## IrRh3 [Pm-3m]
DFT (r2SCAN) results
intrinsic resistivity at 300 K: 5.8 micro-ohm cm

## NbTa4Mo [P3m1]
DFT (r2SCAN) results
intrinsic resistivity at 300 K: 20.2 micro-ohm cm